DFT results

Task: estimate the rev-vdW-DF2 result for Al(CH3CH(CH2)CH3)2(hfac) adsorbed on Al-terminated θ-CuAl2(001) (hfac: hexafluoroacetylacetonate).
Answer: shortest bond from adsorbate O to surface Al 1.93 Å, shortest bond from adsorbate C to surface Al 2.22 Å, longest Al-C bond length within the adsorbate 1.99 Å, longest C-C bond length within the adsorbate 1.54 Å, longest Al-O bond length within the adsorbate 1.93 Å and longest O-C bond length within the adsorbate 1.46 Å

Q: What does detailed balance with unit sticking on RPBE//rev-vdW-DF2 give for Al(CH3CH(CH3)O)I2 adsorbed on Al-terminated γ-TiAl(110) (remark: the same calculation in rev-vdW-DF2 missed its lab check on binding energies; some starts fell apart, so it may be short-lived)?
A: The log10 of the desorption rate constant in s⁻¹ (200 °C) is 3.5, the log10 of the desorption rate constant in s⁻¹ (300 °C) is 6.1 and the log10 of the desorption rate constant in s⁻¹ (400 °C) is 8.0.

Task: estimate the r2SCAN result for F_O in amorphous In-Zn oxide (In:Zn = 5:1) (at an O site with original bond lengths of 1.87 and 1.91 Å (Zn–O) and 2.03 Å (In–O), E_F at the CBM, relative to ½F2 and ½O2) (remark: a learned potential made the glass; not checked against measurements; one site in one model; in a larger cell the conduction band may take its electrons; includes a lasting rearrangement of the glass).
Answer: formation energy (charge -1) 1.11 eV

Q: What does r²SCAN-D4//ωB97X-D3(BJ) give for the ZrFCl2 + Cl channel of gas-phase ZrFCl3 dissociation (remark: not checked against measurements)?
A: The bond dissociation energy at 0 K is 4.99 eV.

Q: What does r²SCAN+rVV10 give for tetragonal (P42/nmc) ZrO2 with S on 3.12% of the anion sites (no external stress, supercell composition Zr32O62S2) (remark: the tetragonal cell is distorted, and is tetragonal only on average)?
A: The mean Born effective charge of Zr is 5.39 e, the mean Born effective charge of O is -2.72 e and the mean Born effective charge of S is -1.85 e.

Q: What does r²SCAN ΔSCF on r²SCAN+rVV10 geometries give for a C atom (in C9H17HfN2O3; bonded to H and 2 C; C-C 1.34 to 1.49 Å) of the adsorbed product of the step O-Hf(C5H5)(NMe2)2* + O3 → O-Hf(NMe2)2(C5H5O3)* (earlier: HfCp(NMe2)3 binds at O-H and loses NMe2 as HNMe2) on α-cristobalite SiO2(101) surface with 4.9 single silanol groups per nm² (adsorption density 0.61 nm⁻²) (remark: not checked against measurements; the product may have lower forms)?
A: The core-level C 1s binding-energy shift (relative to C bonded to H, 2 C and Hf in gaseous HfCp(NMe2)3) is -0.61 eV, the initial-state part of the C 1s shift (relative to C bonded to H, 2 C and Hf in gaseous HfCp(NMe2)3) is -0.05 eV and the final-state (screening) part of the C 1s shift (relative to C bonded to H, 2 C and Hf in gaseous HfCp(NMe2)3) is -0.56 eV.

Q: What does a mean-field microkinetic model on r²SCAN+rVV10//rev-vdW-DF2 (worse than guessing on published processes) give for thermal atomic layer deposition of Mo3Si from MoO2Cl2, followed by Si2Cl6 and then H2, on the Si-terminated Mo3Si(110) surface (doses: 10 Pa for 2 s then 100 Pa for 10 s then 100 Pa for 10 s, with 5 s purges) (remark: this model missed its lab check; some by-products' volatility is assumed; saturation is unsure, as dense layers rebuild the surface; no growth of Mo3Si, with solid SiO2 favoured; that may be false, as this functional puts deposition too far uphill)?
A: The net Mo growth per cycle (100 °C) is 0.00 atoms/nm² and the net Si growth per cycle (100 °C) is 0.00 atoms/nm².

Q: What does DD-RSH-CAM give for an iron atom occupying an aluminum lattice site in α-Al2O3 (#167) (remark: less sure for a partly filled d or f shell; a charge may not be stable; the host's gap may be too wide; this method missed its lab check)?
A: The transition level above valence band (+2/+1) is 1.01 eV, the transition level below conduction band (+2/+1) is 8.97 eV, the transition level above valence band (-1/-2) is 9.69 eV and the transition level below conduction band (-1/-2) is 0.29 eV.

Task: estimate the RPBE-D3//r²SCAN+rVV10 result for atomic H adsorbed on bare zinc-blende ZnS(110) (coverage 0.82 per nm²) (remark: the same calculation in r2SCAN+rVV10 missed its lab check; a bond of the surface opens).
Answer: adsorption energy (negative if bound) -0.80 eV and adsorption energy (against half a free H2 molecule) 1.49 eV

Task: estimate the HSE06 on r²SCAN+rVV10 geometries result for an unsupported 6-cation-layer (100) slab cleaved from ferroelectric o-ZrO2 (Pca21) (polarization along c, NH3 adsorbed on both sides, 2 per side per 26 Å² surface cell) (remark: not checked against measurements; the lowest empty level may be a vacuum state; sensitive to the arrangement of H; the k-mesh can miss a band edge).
Answer: electron affinity (mean of both faces) 0.61 eV and calculated band gap (counting any surface states) 4.51 eV

Task: estimate the ωB97M-V//ωB97X-D3(BJ) result for gaseous W(O)Me2 (name: dimethyloxotungsten) (remark: a ground state's spin is unsure).
Answer: ground-state spin multiplicity 3

Task: estimate the HSE06 on r²SCAN geometries result for C on Si's site at the 90° Shockley partial in Si (Fd-3m) (Burgers vector 1/6⟨112⟩, line along ⟨110⟩, glide plane (111), core structure: glide set, with the double-period reconstruction, one defect per 15.4 Å of line) (remark: not checked against measurements).
Answer: most stable charge state (at the core, Fermi level at mid-gap) 0.00 e and most stable charge state (in the bulk, Fermi level at mid-gap) 0.00 e

Task: estimate the RPBE//rev-vdW-DF2 result for the surface reaction CH4(a) → CH3(a) + H(a) on Mo(110) at a pre-existing CH3 coverage of 5.3 nm⁻² (surface cell area 1.12 nm²) (remark: the barrier may be too high, as the path starts above the reactants' lowest state).
Answer: activation barrier from the adsorbed reactant 1.39 eV, reverse activation barrier from the separately adsorbed products 0.90 eV, energy of the transition state relative to the gas-phase reactant 1.47 eV and energy of the transition state less that on the clean surface, both relative to the gas 0.33 eV

Task: estimate the HSE06 ΔSCF on r²SCAN geometries result for low-density non-crystalline InGaZnO4 (mass density 5.53 g/cm³) (free of defects) (remark: such values missed their lab check; a learned potential made the glass).
Answer: change in the mean binding-energy difference O 1s less In 3d (relative to crystalline In2O3, highest of 8 quenched samples) 0.23 eV, scatter (1σ) of the change in the mean binding-energy difference O 1s less In 3d (over 8 quenched samples) 0.10 eV, change in the mean binding-energy difference O 1s less Zn 2p (relative to crystalline ZnO, mean over 8 quenched samples) -0.27 eV, change in the mean binding-energy difference O 1s less Zn 2p (relative to crystalline ZnO, lowest of 8 quenched samples) -0.40 eV, change in the mean binding-energy difference O 1s less Zn 2p (relative to crystalline ZnO, highest of 8 quenched samples) -0.10 eV and scatter (1σ) of the change in the mean binding-energy difference O 1s less Zn 2p (over 8 quenched samples) 0.11 eV

Q: What does transition-state theory on CCSD(T)//PBE0-D3(BJ) give for the gas-phase reaction SiH3(NMe2) + HF → SiH2F(NMe2) + H2 (remark: not checked against measurements; the barrier from the reactants' complex may be much higher)?
A: The log10 of the rate per molecule in s⁻¹ under 100 Pa of the co-reactant (200 °C) is -10.0, the log10 of the rate per molecule in s⁻¹ under 100 Pa of the co-reactant (300 °C) is -7.8 and the log10 of the rate per molecule in s⁻¹ under 100 Pa of the co-reactant (400 °C) is -6.3.

Task: estimate the LDA result for the polar Pca2₁ phase of HfO2 with 3.12 cat.% Ba and compensating vacancies on 1.56% of O sites (-3% biaxially strained (111) film, disorder represented by a single Hf31BaO63 SQS, concerted polarization flip along the tetragonal pathway) (remark: the same calculation in r2SCAN+rVV10 missed its lab check; the tetragonal structure is no minimum here, so the path may pass by others; real films switch at far lower fields).
Answer: intrinsic coercive field from the path's steepest slope (forward) 22.3 MV/cm and intrinsic coercive field from the path's steepest slope (backward) 13.9 MV/cm